Calculated properties

TPSS predicts that CsGaTe2 (Ama2) has a directional harmonic mean hole mass ⟨1/m_h*⟩⁻¹ of 0.869 m_0.